According to rev-vdW-DF2, the point defect Zr(Sc) (5-fold site) in Sc₈Ru₂Al (space group Cm, #8) (on 1 of 24 sublattice sites) has a density of states within about 0.4 eV of the Fermi level of 0.920 states/eV per atom.